Simulation summary

[r2SCAN meta-GGA] hexagonal AuBaBi (P63/mmc): shear modulus (Hill average) = 24.18 GPa, Young's modulus (Hill average) = 61.29 GPa, elastic constant C11 = 99.44 GPa, elastic constant C12 = 47.05 GPa, elastic constant C13 = 19.41 GPa, elastic constant C33 = 54.21 GPa